Simulation summary

We ran PBE on a sheet of InSb3Se4Te2 (remark: doubtful) and found that its E_vac − E_CBM is 4.77 eV.

When a sheet of As (in-plane uniaxial ε = +2%, ⊥ shortest lattice translation) is calculated with LDA, the E_vac − E_CBM is 4.10 eV.

When a sheet of In2S3 (on the lattice of Sb2S3) is calculated with PBEsol, the E_vac − E_CBM is 4.28 eV.

We ran HSE06@PBE on a sheet of BiInSe₂Te (remark: doubtful) and found that its E_vac − E_CBM is 4.87 eV.

We ran revPBE on a sheet of BiAsS₃ and found that its E_vac − E_CBM is 4.54 eV.

We ran rev-vdW-DF2 on a sheet of BiSbS₃ and found that its E_vac − E_CBM is 5.40 eV.

When a sheet of NbWReS₆ (strained +3.6% along both in-plane axes) is calculated with LDA, the E_vac − E_CBM is 5.20 eV.

When a sheet of GeBi₂Se₂Te₂ is calculated with r2SCAN (remark: doubtful), the E_vac − E_CBM is 5.31 eV.

We ran HSE03 on a sheet of Sn3SSe5 (+2% biaxial strain in its plane) (remark: doubtful) and found that its E_vac − E_CBM is 5.21 eV.

We ran LDA on a sheet of SnO and found that its E_vac − E_CBM is 2.74 eV.

When a sheet of As₂Se₃ (uniaxial Δa/a0 = +0.8%, with a the shortest lattice vector) is calculated with HSE06@PBE, the E_vac − E_CBM is 3.45 eV.

We ran PBE on a sheet of ordered WS₁.₅Se₀.₅ (remark: doubtful) and found that its E_vac − E_CBM is 3.39 eV.

We ran LDA on a sheet of MoSe₂ and found that its E_vac − E_CBM is 3.94 eV.

When a sheet of SbAsN₂ (strained +1.5% along both in-plane axes) is calculated with HSE06@PBE, the E_vac − E_CBM is 2.77 eV.

We ran LDA on a sheet of Pb₃BiSb₅Te₁₂ and found that its E_vac − E_CBM is 4.68 eV.

When a sheet of MoS₂ is calculated with PBEsol, the E_vac − E_CBM is 4.18 eV.

We ran HSE06@PBE on a sheet of GaTe and found that its E_vac − E_CBM is 3.64 eV.

We ran TPSS on a sheet of Bi₂S₃ and found that its E_vac − E_CBM is 4.27 eV.

We ran HSE06@PBE on a sheet of In₆Se₅S (remark: doubtful) and found that its E_vac − E_CBM is 4.22 eV.

When a sheet of ordered W₀.₅Mo₀.₅Se₂ (strained -1.2% along both in-plane axes) is calculated with PBE, the E_vac − E_CBM is 3.62 eV.

When a sheet of ordered AlSe₀.₅S₀.₅ (in the Ga₂SeS lattice) is calculated with PBE (remark: doubtful), the E_vac − E_CBM is 3.73 eV.

We ran WC on a sheet of ScBiSb2Te6 (remark: doubtful) and found that its E_vac − E_CBM is 4.61 eV.

When a sheet of SnBiInTe₄ (strained +0.75% along both in-plane axes) is calculated with HSE06@PBE (remark: doubtful), the E_vac − E_CBM is 4.46 eV.

When a sheet of InScSTe₂ is calculated with PBE (remark: doubtful), the E_vac − E_CBM is 4.61 eV.